Computed values

At the DFT-r2SCAN level, NiSn in P63/mmc shows a D(E_F) of 0.48 per eV per atom.

According to DFT-r2SCAN, TaNbFe in I4mm, tetragonal has a D(E_F) of 0.44 per eV per atom.

At the DFT-r2SCAN level, Y3Rh7Ge4 in C2/m, monoclinic shows a D(E_F) of 0.40 per eV per atom.

At the DFT-r2SCAN level, Hf4Ir3Cu in I4/mmm, tetragonal shows a D(E_F) of 0.54 per eV per atom.

According to r²SCAN+rVV10, Cu2As2Se5 in C2/m, monoclinic has a D(E_F) of 0.34 per eV per atom.

According to DFT-r2SCAN, Ti2WSn in P4/mmm, tetragonal has a D(E_F) of 0.37 per eV per atom.

At the DFT-r2SCAN level, TiVAl2 in P4/mmm, tetragonal shows a D(E_F) of 0.46 per eV per atom.

At the DFT-r2SCAN level, V6W5Al in Cmmm, orthorhombic shows a D(E_F) of 0.94 per eV per atom.

According to r²SCAN+rVV10, Sr4Bi2N in Cmmm, orthorhombic has a D(E_F) of 0.54 per eV per atom.

According to DFT-r2SCAN, Sr2Ag7 in R-3m, rhombohedral has a D(E_F) of 0.48 per eV per atom.

At the r²SCAN+rVV10 level, Ni3Au3Te8 in R-3m, rhombohedral shows a D(E_F) of 0.57 per eV per atom.

According to DFT-r2SCAN, LaPd2Au10 in Fmmm, orthorhombic has a D(E_F) of 0.33 per eV per atom.

According to r²SCAN+rVV10, BaAsS3 in Pna21, orthorhombic has a D(E_F) of 0.16 per eV per atom.

At the DFT-r2SCAN level, CaLaPd5Sb2 in P4/mmm shows a D(E_F) of 0.22 per eV per atom.

According to DFT-r2SCAN, BaCuIn6 in P4/mmm has a D(E_F) of 0.24 per eV per atom.

At the r²SCAN+rVV10 level, Sr3InBi3 in Pnma, orthorhombic shows a D(E_F) of 0.011 per eV per atom.

At the DFT-r2SCAN level, La2AuAl in P21/m, monoclinic shows a D(E_F) of 0.66 per eV per atom.

According to DFT-r2SCAN, Zr3GeC2 in P63/mmc, hexagonal has a D(E_F) of 0.26 per eV per atom.

At the DFT-r2SCAN level, Ac2IrHg in R-3m, rhombohedral shows a D(E_F) of 0.82 per eV per atom.

According to DFT-r2SCAN, YPt4Cu in F-43m has a D(E_F) of 0.68 per eV per atom.

At the DFT-r2SCAN level, ZrAgIn in P63/mmc, hexagonal shows a D(E_F) of 0.75 per eV per atom.

At the DFT-r2SCAN level, Sr2Y2Sn2O in I4/mmm, tetragonal shows a D(E_F) of 0.062 per eV per atom.

According to r²SCAN+rVV10, Ca2IrSi in R3m has a D(E_F) of 0.75 per eV per atom.

According to DFT-r2SCAN, Ni5Ag3 in Cmmm, orthorhombic has a D(E_F) of 0.82 per eV per atom.

According to DFT-r2SCAN, YPt2In5 in Immm, orthorhombic has a D(E_F) of 0.35 per eV per atom.

At the r²SCAN+U level, AgCu7F12 in R-3 shows a D(E_F) of 0.53 per eV per atom.

At the DFT-r2SCAN level, SrInGa2 in Pnma, orthorhombic shows a D(E_F) of 0.32 per eV per atom.

According to DFT-r2SCAN, Sr8In3 in P-1 has a D(E_F) of 0.21 per eV per atom.

According to DFT-r2SCAN, Y4AuTe in Pnma, orthorhombic has a D(E_F) of 0.68 per eV per atom.

According to DFT-r2SCAN, Ti2CuZn in P4/mmm, tetragonal has a D(E_F) of 0.68 per eV per atom.

According to r²SCAN+rVV10, La2AgTe4 in P21/m has a D(E_F) of 0.11 per eV per atom.

According to DFT-r2SCAN, Ca2Pd3AgAs4 in P-4m2, tetragonal has a D(E_F) of 0.27 per eV per atom.